ZnInGaO4 [R3m], Fe on In's site, ordered model, charge +2, 3 unpaired electrons, no free-carrier scattering, 1e20 defects/cm³ by HSE06 (partly with r²SCAN force constants) + T-matrix and Boltzmann transport (remark: the same calculation in r2SCAN missed its lab check on dopants that give free carriers; the defect's scattering is probably a little low; leaves out scattering by the defect's spin or reorientation; the change in the bonds probably reaches beyond the atoms calculated; the real, disordered material conducts heat much less well) → average rate of phonon scattering by defects at 0.5 THz 0.037 ns⁻¹, average rate of phonon scattering by defects at 1 THz 0.52 ns⁻¹, average rate of phonon scattering by defects at 1.5 THz 2.6 ns⁻¹, average rate of phonon scattering by defects at 2 THz 8.9 ns⁻¹, average rate of phonon scattering by defects at 3 THz 59 ns⁻¹, average rate of phonon scattering by defects at 4 THz 100 ns⁻¹
amorphous SiO2 with 4.1 OH per nm², reaction O-[C3H9Si]* + MoOF4 → O-MoOF3* + [C3H9Si]F at a full inhibitor layer of (dimethylamino)trimethylsilane (bound by SiMe3(NMe2) + H* → SiC3H9* + C2H7N; 2.8 per nm²), 1.45 nm² cell by optB88-vdW//r²SCAN+rVV10 (remark: not checked against measurements; one patch of a glass that a learned potential made; the separated products may be too high; the slab has a lower form) → ΔE_rxn (separated reactants → separated products) 0.18 eV
the reaction cyclo[C(CHCH)CCHCHCHCH]* + O* → cyclo[C(CCH)CCHCHCHCH]* + OH* on Ru(10-15) by r²SCAN+rVV10//rev-vdW-DF2 (remark: the same calculation in rev-vdW-DF2 missed its lab check) → activation barrier with respect to the separately adsorbed reactants 1.46 eV